DFT results

With r2SCAN+U, we obtain for BaCu2GeO4 (I41/acd, No. 142) (temperature: 300) a maximum directional κL at 300 K from the r2SCAN+U phonon Boltzmann transport equation of 2.04 W/m·K, an average lattice thermal conductivity of the isotopically pure crystal at 300 K (BTE, r2SCAN+U) of 1.53 W/m·K, a four-phonon contribution to the total scattering rate of heat-carrying phonons at 300 K (BTE, r2SCAN+U) of 10.5 %, a Λ50 (r2SCAN+U phonon BTE, 300 K) of 6.2 nm, a κph,a (300 K, r2SCAN+U BTE) of 1.27 W/m·K and a κ_lat,b (300 K, BTE, r²SCAN+U) of 1.27 W/m·K.

Calculations on the (201) surface of TaBeB (C2/m) with DFT-r2SCAN yield a work function φ of 4.57 eV.

With DFT-r2SCAN, we obtain for Mg4RhCu (I422, No. 97) (spin-orbit: if heavy) a line resistivity at 8 nm linewidth and 300 K (square cross-section, r2SCAN with any spin-orbit coupling correction) of 43.3 μΩ·cm.

With DFT-r2SCAN, we obtain for a (201)-oriented surface of AlGeO2N (Cc, No. 9) (remark: may be polar) a surface formation energy of 2.01 J m-2.

With DFT-r2SCAN, we obtain for ReIrBe2 (Fm-3m, No. 225) a largest site-resolved magnetic moment of 1.15 μB, a magnetic polarization J of 0.51 T, a magnitude of the spin polarization at the Fermi level of 18 % and an energetic preference for ferromagnetism over the lowest-lying alternative ordering of 4 meV per magnetic atom.

Calculations on Cu3AlGeS5 (P21, No. 4) with DFT-r2SCAN yield a ρ_calc of 4.08 g cm⁻³, an energy above the lowest-energy combination of other phases of 38 meV per atom and a cohesion energy of 3.99 eV per atom.

Calculations on a (21-31)-oriented surface of Y7ScO12 (R-3, No. 148) with DFT-r2SCAN yield a surface formation energy of 1.37 J m-2.

Calculations on ZnGa2HfN4 (Pmn21, No. 31) with DD-RSH-CAM with spin-orbit coupling yield a calculated energy band gap of 3.83 eV.

With r2SCAN+U, we obtain for KNaFeGeO4 (I-4, No. 82) (remark: the magnetic order is undecided) a magnetic moment per atom of 0.50 μB/atom.

With DFT-r2SCAN, we obtain for K2LiTaSe2S2 (Fmm2) an electronic part of the relative permittivity (εel) of 4.38.

Calculations on a (215)-oriented surface of Li3Mg2Si5 (P4/mmm, No. 123) with DFT-r2SCAN yield a work function φ of 3.51 eV.

Calculations on LiSr3Y3Sn5O18 (P21/m, No. 11) with DFT-HSE06 yield a ρ_calc of 6.30 g cm⁻³ and an energy above the lowest-energy combination of other phases of 118 meV per atom.

With DFT-r2SCAN, we obtain for AlZr6N8 (P3m1) a shear modulus of 105 GPa and an E-modulus of 268 GPa.

With DFT-r2SCAN, we obtain for ScHfCu (I4mm) a √⟨v_F²⟩ of 3.04 10⁵ m/s, an ωp,a of 3.81 eV, an intraband plasma frequency for b-axis polarisation of 3.81 eV and a ħω_p,c of 2.63 eV.

With DFT-r2SCAN, we obtain for RbBaSb (P63/mmc, No. 194) a bulk elastic modulus of 23 GPa.

Calculations on Ni2ZnGe (Fm-3m, No. 225) (spin-orbit: if heavy) with linear response in r2SCAN yield an electron-phonon coupling constant of 0.61.